Calculated properties

| compound | space group | functional | ΔEf [eV atom⁻¹] |
|---|---|---|---|
| PtN2O2 | R-3m | RPA@r2SCAN | -0.29 |